crystal, space group, system, functional, remark, result
monoclinic ZrO2, P21/c, "Co on Zr's site, charge 0, spin 5/2, about C1 symmetry, nucleus: O with 1 Co at 2.14 Å and 2 Zr at 2.26 to 2.29 Å, 2.14 Å from the atom with the most spin", r²SCAN on HSE06 geometries, in a test radical the isotropic part was over 25% off the all-electron value, isotropic ¹⁷O hyperfine coupling a -27.9 MHz; axial ¹⁷O hyperfine coupling b (A∥ = a + 2b) -21.0 MHz
hafnium zirconate, "Pc, No. 7", "La_Hf-Hᵢ pair, polar orthorhombic phase, Hf and Zr in alternate (001) planes, charge +1, spin 1/2, about C1 symmetry, nucleus: O with 2 Hf at 2.04 to 2.14 Å and 1 Zr at 2.15 Å, 4.55 Å from the atom with the most spin", PBEsol on HSE06 geometries, "a lower, rearranged state exists", isotropic ¹⁷O hyperfine coupling a -2.47 MHz; axial ¹⁷O hyperfine coupling b (A∥ = a + 2b) -6.25 MHz; quadrupole coupling eQVzz/h of ¹⁷O 1.08 MHz; net spin on the atom (in its Voronoi cell) 0.040 electrons